First-principles data

Q: What does HSE06 ΔSCF on r2SCAN+rVV10 geometries give for a C atom (in C3H9Si; bonded to 3 H and Si; one of 3 alike) of the adsorbed product of the step O-H* + SiMe3(NMe2) → O-SiMe3* + HNMe2 on α-quartz SiO2(10-10) with 7.6 vicinal silanols per nm² (coverage 0.76 per nm²) (remark: its lab check passed, but had no case like this; the product may have lower forms)?
A: The core-level C 1s binding energy (from the vacuum level of the adsorbate-free surface, calibrated to one measured line) is 289.54 eV.

Q: What does r2SCAN ΔSCF on r2SCAN+rVV10 geometries give for a C atom (bonded to 3 H and C) of intact adsorbed EtOH on Ru(0001) with a quarter monolayer of atomic oxygen adsorbed at hcp hollows in a (2×2) arrangement (coverage 0.99 × 10¹⁴ cm⁻²) (remark: the hole is probably overscreened in this small cell)?
A: The core-level C 1s binding energy (from the Fermi level, calibrated to one measured line) is 285.04 eV.